Compound & Space group & Case & Theory & Remark & Result & expt. \\
\hline
monoclinic AlPd$_{3}$Ti$_{2}$ & P2/m, no. 10 & - & r2SCAN meta-GGA & - & titanium electric field gradient (V$_{zz}$) -1.24 ×10²¹ V/m²; η of the EFG at Ti 0.26; absolute value of eQV_zz/h at the titanium nucleus 7.40 MHz; highest ν$_{NQR}$(Ti) 1.58 MHz; aluminum electric field gradient (V$_{zz}$) -1.37 ×10²¹ V/m²; η of the EFG at Al 0.31 & - \\
Cu2MgO3 & Pmmn & - & r2SCAN meta-GGA & - & magnon velocity (minimum) 29 km/s & - \\
triclinic PtNi$_{7}$Co$_{4}$ & P$\bar{1}$, no. 2 & - & r2SCAN meta-GGA & - & platinum electric field gradient (V$_{zz}$) -1.98 ×10²¹ V/m²; η of the EFG at Pt 0.49 & - \\
Ca6Pt5Au & Immm & - & r2SCAN meta-GGA & - & gold electric field gradient (V$_{zz}$) 2.58 ×10²¹ V/m²; η of the EFG at Au 0.11; absolute value of eQV_zz/h at the gold nucleus 34.1 MHz; highest ν$_{NQR}$(Au) 17.1 MHz & - \\
La5Pd2In & I4/mcm & - & r2SCAN meta-GGA & - & η of the EFG at Pd 0.01 & - \\
Pnma BiF$_{3}$(100)/C2/c SrGeO$_{3}$(10$\bar{1}$) interface & - & - & r2SCAN+rVV10 with HSE06 band edges & this method missed its lab check & conduction band offset ΔE$_{c}$ (positive if lower in SrGeO$_{3}$) -0.39 eV & - \\
zinc-blende InAs & F-43m & - & MS2 & - & E$_{form}$ -0.24 eV atom⁻¹ & formation enthalpy -58.6 kJ/mol (298 K) \\
baddeleyite-type NbON & P21/c & Co on Nb's site, in equilibrium with the phases into which the crystal would decompose & r2SCAN with HSE06 band edges & further charges may be stable & defect formation energy of the +2 charge state for E$_{F}$ at the valence band edge 5.37 eV; defect formation energy of the +1 charge state for E$_{F}$ at the valence band edge 5.20 eV; defect formation energy of the 0 charge state for E$_{F}$ at the valence band edge 5.87 eV; defect formation energy of the -1 charge state for E$_{F}$ at the valence band edge 7.07 eV; defect formation energy of the -2 charge state for E$_{F}$ at the valence band edge 8.46 eV; defect formation energy of the -3 charge state for E$_{F}$ at the valence band edge 10.38 eV & - \\